Crystal; Symmetry; System; Method; Remark; Surface energy per unit area [J m-2]
Ga₉In₈Cu₁₈TlO₃₆(10-10) slab; No. 164; -; r2SCAN; -; 0.59
ScRuCuTe; F-43m; (100) surface; r2SCAN+rVV10; -; 0.74
copper monoxide(1 1 2) slab; No. 131; -; r2SCAN+U+rVV10; -; 1.41
Al₂SiS₂(11-23) slab; No. 164; -; r2SCAN+D4; -; 0.99
CaCdBeSO₄F₄(1 0 0) slab; No. 38; -; r2SCAN; -; 0.44
BiAlO3; Pmc21; (011) surface; r2SCAN; -; 1.07
RbBa7Sc4Nb4O24; P-43m; (100) surface; r2SCAN; -; 1.05
SnNaP(0001) slab; No. 186; -; r2SCAN; -; 0.45
Zr₄GaN₃(10-10) slab; No. 194; -; r2SCAN; -; 1.74
Sc3TiRh4BiTe3; P-43m; (111) surface; r2SCAN+rVV10; may be polar; 1.69
CrB-type zirconium monosilicide(0 1 0) slab; -; -; r2SCAN; -; 2.13
ScCuBe3Zn; P-6m2; (10-11) surface; r2SCAN; -; 2.04
Ga₂CuTa(2 1 2) slab; No. 123; -; r2SCAN; -; 1.77
ditantalum silicide(1 0 3) slab; No. 140; -; r2SCAN; -; 2.88
CoHf₃Si₃(1 0 0) slab; No. 12; -; r2SCAN; -; 2.27
LiSr2CuAs2; P-6m2; (10-13) surface; r2SCAN+rVV10; -; 0.99
Ga₂₆Ti₁₀BaO₅(0 0 1) slab; No. 139; -; r2SCAN; -; 0.48
lanthanum orthoniobate(0 1 1) slab; No. 15; -; r2SCAN+rVV10; -; 1.14
Al₂Ni₁₀Y₅(1 1 1) slab; No. 8; without spin polarization; r2SCAN; -; 1.71
MoTi₂Si(1 0 0) slab; No. 216; -; r2SCAN; -; 1.99
dolomite-type BaSnB₂O₆(10-14) slab; -; -; r2SCAN; -; 0.76
Ga₂Nd₂SrO₇(0 0 1) slab; No. 1; -; r2SCAN; -; 1.27
K2Al2Sb2O9; P-3c1; (10-12) surface; r2SCAN; perhaps lowered by a distortion; 0.91
W₂BiO₇(0 0 1) slab; No. 139; -; r2SCAN+rVV10; -; 0.30